Calculated properties

Calculations on NH₂O⁻ attack on Si(SiH₃)(OH)₂-H (a cluster representing silicon) with Si–H cleavage in water (with 3 extra explicit water molecules and 1 M etchant, via an associative route) with ωB97M-V/SMD//B3LYP-D4 (remark: this method missed its lab check; the change with temperature is unreliable; a lower path may exist) yield a Gibbs free energy barrier at 80 °C (largest rise from the reactants or any preceding minimum) of 66.6 kJ mol⁻¹ and a common logarithm of the transition-state theory (TST) rate per bond per second in 1 molar etchant at 80 °C of 3.0.

Calculations on the aqueous cleavage of the Zn-O bond of Zn(OH)(H2O)2-OZn(OH)(H2O)2 (a cluster model of an oxide of In, Ga, Zn or Sn, such as IGZO or ITO) by acid hydrolysis with H3O⁺ (extra explicit H2O: 3, etchant: 1 mol/L, reaction type: hydrolysis) with ωB97M-V/SMD//B3LYP-D4 (remark: this method missed its lab check; the change with temperature is unreliable; the metal has fewer neighbors than in many solids, so may react far more easily than its film; the metal may hold too few waters; ωB97M-V's barriers on metals are below measured ones; forms with a further bridge, which can be much lower, were left out) yield a Gibbs free energy barrier at 80 °C (largest rise from the reactants or any preceding minimum) of 35.9 kJ mol⁻¹, a common logarithm of the transition-state theory (TST) rate per bond per second in 1 molar etchant at 80 °C of 7.6, a Gibbs free energy barrier at 160 °C (largest rise from the reactants or any preceding minimum) of 36.6 kJ mol⁻¹ and a common logarithm of the transition-state theory (TST) rate per bond per second in 1 molar etchant at 160 °C of 8.5.

With ωB97M-V/SMD//B3LYP-D4, we obtain for the aqueous oxidation of the Ge-Ge bond of GeH(GeH3)(OH)-GeH3 (a cluster model of germanium) by H2O2 with NH3 (3 further explicit waters, etchant at 1 mol/L, its parts already together, one-step oxidation) (remark: this method missed its lab check; the change with temperature is unreliable; ωB97M-V's barriers for Ge and SiGe are far above those from measured etch rates) a Gibbs free energy barrier at 80 °C (largest rise from the reactants or any preceding minimum) of 124.7 kJ mol⁻¹ and a log10 of the reaction rate per bond in 1/s from the Eyring equation at 80 °C with the preassociated etchant complex at 1 M of -5.6.

With ωB97M-V/SMD//B3LYP-D4, we obtain for Si–O bond cleavage in the gallium silicate cluster model Si(OH)₃–OGa(OH)₂(H₂O) by F⁻ in aqueous solution (with 3 extra explicit water molecules and 1 M etchant, via an associative route) (remark: this method missed its lab check; the change with temperature is unreliable; a lower path may exist; the metal has fewer neighbors than in many solids, so may react far more easily than its film; the metal may hold too few waters; forms with a further bridge, which can be much lower, were left out) a Gibbs free energy barrier at 80 °C (largest rise from the reactants or any preceding minimum) of 60.7 kJ mol⁻¹ and a common logarithm of the transition-state theory (TST) rate per bond per second in 1 molar etchant at 80 °C of 3.9.

With ωB97M-V/SMD//B3LYP-D4, we obtain for the aqueous cleavage of the Ge-Si bond of Ge(OH)-Si at a corner of a ten-atom cage cut from silicon and capped with H, as on a (111) face, with Si elsewhere (a cluster model of SiGe) by F⁻ (3 further explicit waters, etchant at 1 mol/L, direct path with no adduct) (remark: this method missed its lab check; the change with temperature is unreliable; ωB97M-V's barriers for Ge and SiGe are far above those from measured etch rates) a Gibbs free energy barrier at 80 °C (largest rise from the reactants or any preceding minimum) of 159.2 kJ mol⁻¹ and a common logarithm of the transition-state theory (TST) rate per bond per second in 1 molar etchant at 80 °C of -10.7.

With ωB97M-V/SMD//B3LYP-D4, we obtain for the aqueous cleavage of the Si-O bond of Si(CH2NH2)(OH)2-OSiH3 (a cluster model of a low-k film or a silane's monolayer) by H3PO4 (3 further explicit waters, etchant at 1 mol/L, associative path) (remark: this method missed its lab check; the change with temperature is unreliable) a Gibbs free energy barrier at 80 °C (largest rise from the reactants or any preceding minimum) of 50.9 kJ mol⁻¹, a common logarithm of the transition-state theory (TST) rate per bond per second in 1 molar etchant at 80 °C of 5.3, a Gibbs free energy barrier at 160 °C (largest rise from the reactants or any preceding minimum) of 52.6 kJ mol⁻¹ and a common logarithm of the transition-state theory (TST) rate per bond per second in 1 molar etchant at 160 °C of 6.6.

With ωB97M-V/SMD//B3LYP-D4, we obtain for aqueous-phase Si–P bond scission in the cluster model Si(OH)₃–PH₂ of P-doped Si, etchant OH⁻ (with 3 extra explicit water molecules and 1 M etchant, via an associative route) (remark: this method missed its lab check; the change with temperature is unreliable) a Gibbs free energy barrier at 80 °C (largest rise from the reactants or any preceding minimum) of 53.4 kJ mol⁻¹ and a common logarithm of the transition-state theory (TST) rate per bond per second in 1 molar etchant at 80 °C of 5.0.

Calculations on the aqueous cleavage of the Si-O bond of Si(OSiH3)(CH3)2-OSiH3 (a cluster model of a low-k organosilicate) by two HF (3 further explicit waters, etchant at 1 mol/L, its parts already together, direct path with no adduct) with ωB97M-V/SMD//B3LYP-D4 (remark: this method missed its lab check; the change with temperature is unreliable) yield a Gibbs free energy barrier at 80 °C (largest rise from the reactants or any preceding minimum) of 88.7 kJ mol⁻¹ and a log10 of the reaction rate per bond in 1/s from the Eyring equation at 80 °C with the preassociated etchant complex at 1 M of -0.3.

With ωB97M-V/SMD//B3LYP-D4, we obtain for Si-O bond breaking by H₃PO₄(aq) in SiO₂ modeled as a Si(OH)F₂-OSiH₃ cluster (with 4 extra explicit water molecules and 1 M etchant, via an associative route) (remark: this method missed its lab check; the change with temperature is unreliable) a Gibbs free energy barrier at 80 °C (largest rise from the reactants or any preceding minimum) of 59.1 kJ mol⁻¹, a common logarithm of the transition-state theory (TST) rate per bond per second in 1 molar etchant at 80 °C of 4.1, a Gibbs free energy barrier at 160 °C (largest rise from the reactants or any preceding minimum) of 75.1 kJ mol⁻¹ and a common logarithm of the transition-state theory (TST) rate per bond per second in 1 molar etchant at 160 °C of 3.9.

With ωB97M-V/SMD//B3LYP-D4, we obtain for scission of the Si-O bond of SiF₃-OSi(CH₃)₃ by water in aqueous medium, with SiF₃-OSi(CH₃)₃ a cluster model of a silylated oxide or low-k film (extra explicit H2O: 3, medium: pure water, mechanism: associative) (remark: this method missed its lab check; the change with temperature is unreliable) a Gibbs free energy barrier at 80 °C (largest rise from the reactants or any preceding minimum) of 50.6 kJ mol⁻¹, a decadic logarithm of the Eyring–Polanyi rate per bond in s⁻¹ at 80 °C in neat water of 5.4, a Gibbs free energy barrier at 160 °C (largest rise from the reactants or any preceding minimum) of 64.4 kJ mol⁻¹ and a decadic logarithm of the Eyring–Polanyi rate per bond in s⁻¹ at 160 °C in neat water of 5.2.

With ωB97M-V/SMD//B3LYP-D4, we obtain for NH₃-assisted hydrolysis of the Si–N bond in the silicon nitride cluster model Si(NHSiH₃)F₂-NHSiH₃ in aqueous solution (with 3 extra explicit water molecules and 1 M etchant, via an associative route) (remark: this method missed its lab check; the change with temperature is unreliable; ωB97M-V's Si-N barriers are far below those from measured etch rates) a Gibbs free energy barrier at 80 °C (largest rise from the reactants or any preceding minimum) of 47.8 kJ mol⁻¹ and a common logarithm of the transition-state theory (TST) rate per bond per second in 1 molar etchant at 80 °C of 5.8.

With ωB97M-V/SMD//B3LYP-D4, we obtain for the aqueous cleavage of the Sn-O bond of Sn(CH3)2(OH)-OSn(OH)2CH3 (a cluster model of a tin-oxo resist) by acid hydrolysis with H3O⁺ (extra explicit H2O: 3, etchant: 1 mol/L, reaction type: hydrolysis) (remark: this method missed its lab check; the change with temperature is unreliable; rough, as its top isn't a saddle; the metal has fewer neighbors than in many solids, so may react far more easily than its film; the metal may hold too few waters; ωB97M-V's barriers on metals are below measured ones; forms with a further bridge, which can be much lower, were left out) a Gibbs free energy barrier at 80 °C (largest rise from the reactants or any preceding minimum) of 31.2 kJ mol⁻¹, a common logarithm of the transition-state theory (TST) rate per bond per second in 1 molar etchant at 80 °C of 8.3, a Gibbs free energy barrier at 160 °C (largest rise from the reactants or any preceding minimum) of 30.7 kJ mol⁻¹ and a common logarithm of the transition-state theory (TST) rate per bond per second in 1 molar etchant at 160 °C of 9.3.

Calculations on the aqueous oxidation of the Si-H bond of Si(SiH₃)₂(OH)-H (a cluster model of silicon) by H₂O₂ with F⁻ (+3 explicit H2O, [preassociated etchant] = 1 M, stepwise oxidation) with ωB97M-V/SMD//B3LYP-D4 (remark: this method missed its lab check; the change with temperature is unreliable) yield a Gibbs free energy barrier at 80 °C (largest rise from the reactants or any preceding minimum) of 104.4 kJ mol⁻¹ and a log10 of the reaction rate per bond in 1/s from the Eyring equation at 80 °C with the preassociated etchant complex at 1 M of -2.6.

Calculations on Si–N bond cleavage in Si(CH₃)(NH₂)₂-NHSiH₃ (SiCN cluster model) by HF₂⁻ and NH₄⁺ in aqueous solution (extra explicit H2O: 3, etchant: 1 mol/L, preassociated, mechanism: associative) with ωB97M-V/SMD//B3LYP-D4 (remark: this method missed its lab check; the change with temperature is unreliable; probably overstates the barrier, as another protonated group would leave first; another path, with a much lower barrier, may be taken instead; ωB97M-V's Si-N barriers are far below those from measured etch rates) yield a Gibbs free energy barrier at 80 °C (largest rise from the reactants or any preceding minimum) of 40.3 kJ mol⁻¹ and a log10 of the reaction rate per bond in 1/s from the Eyring equation at 80 °C with the preassociated etchant complex at 1 M of 6.9.

With ωB97M-V/SMD//B3LYP-D4, we obtain for the cleavage of the Si–N bond in the silicon nitride model cluster Si(NHSiH₃)F₂-NHSiH₃ by aqueous HF₂⁻ in the presence of NH₄⁺ (extra explicit H2O: 3, etchant: 1 mol/L, preassociated, mechanism: associative) (remark: this method missed its lab check; the change with temperature is unreliable; ωB97M-V's Si-N barriers are far below those from measured etch rates) a Gibbs free energy barrier at 80 °C (largest rise from the reactants or any preceding minimum) of 44.6 kJ mol⁻¹ and a log10 of the reaction rate per bond in 1/s from the Eyring equation at 80 °C with the preassociated etchant complex at 1 M of 6.3.

With ωB97M-V/SMD//B3LYP-D4, we obtain for neutral aqueous hydrolysis of Sn(OH)F₂–OSn(OH)₃ (a cluster mimicking SnO₂) at the Sn–O bond (extra explicit H2O: 3, medium: pure water, reaction: hydrolysis) (remark: this method missed its lab check; the change with temperature is unreliable; the metal has fewer neighbors than in many solids, so may react far more easily than its film; the metal may hold too few waters; ωB97M-V's barriers on metals are below measured ones; forms with a further bridge, which can be much lower, were left out) a Gibbs free energy barrier at 80 °C (largest rise from the reactants or any preceding minimum) of 51.6 kJ mol⁻¹, a decadic logarithm of the Eyring–Polanyi rate per bond in s⁻¹ at 80 °C in neat water of 5.2, a Gibbs free energy barrier at 160 °C (largest rise from the reactants or any preceding minimum) of 52.2 kJ mol⁻¹ and a decadic logarithm of the Eyring–Polanyi rate per bond in s⁻¹ at 160 °C in neat water of 6.7.